Computed values

Calculations on the (11-20) surface of YScAu2Ge2 (P3m1) (4.4 Å film) with r2SCAN+D3(BJ)+SOC yield a density of states within about 0.2 eV of the Fermi energy of 0.285 states/eV per atom.

With HISS, we obtain for BaNiAuP (P4/nmm) a density of states within about 0.2 eV of the Fermi energy of 0.503 states/eV per atom.

With r2SCAN-L, we obtain for ScZr₂In₃ (Cmmm) a density of states within about 0.2 eV of the Fermi energy of 0.782 states/eV per atom.

Calculations on the (101) surface of FeBi2 (I4/mcm) (10.9 Å film) with HSE yield a density of states within about 0.2 eV of the Fermi energy of 0.310 states/eV per atom and a near-E_F spin polarization of 20.14 %.

Calculations on the (101) facet of Sr₂PdIn₂Sn₄ (I4/mmm) (5.7 Å film) with r²SCAN yield a density of states within about 0.2 eV of the Fermi energy of 0.348 states/eV per atom.

With r2SCAN+rVV10, we obtain for the (100) facet of BaCo₂Ga₅ (Immm) (4.0 Å film) a density of states within about 0.2 eV of the Fermi energy of 0.600 states/eV per atom.

Calculations on the (001) surface of TaPd2 (I4/mmm) (16.7 Å film) with HSEsol yield a density of states within about 0.2 eV of the Fermi energy of 0.357 states/eV per atom.

Calculations on a thin film exposing the (101̄0) face of Sr₂Zn₆Ga₃ (about 13 Å thick (on the ordered crystal's own axes), with Al for the outermost Ga) with HSE yield a density of states within about 0.2 eV of the Fermi energy of 0.359 states/eV per atom.

Calculations on the (110) surface of TiV2Ru (F-43m) (4.2 Å film) with r2SCAN+SOC yield a density of states within about 0.2 eV of the Fermi energy of 1.226 states/eV per atom.

Calculations on a freestanding sheet of MoVSe₂Te₂ (Pm) (3 layers) with optB86b-vdW yield a density of states within about 0.2 eV of the Fermi energy of 0.672 states/eV per atom, a near-E_F spin polarization of -17.64 % and a largest atomic spin magnetic moment of 0.594 μ_B.

With HSE, we obtain for a (100) film of CaSn4Se6 (about 9 Å thick (on the ordered crystal's own axes), with Te for the outermost Se) a density of states within about 0.2 eV of the Fermi energy of 0.249 states/eV per atom.

With N12, we obtain for a (0001) film of Zr2CuZn6 (about 11 Å thick (on the ordered crystal's own axes), with Hg for the outermost Zn) a density of states within about 0.2 eV of the Fermi energy of 0.723 states/eV per atom.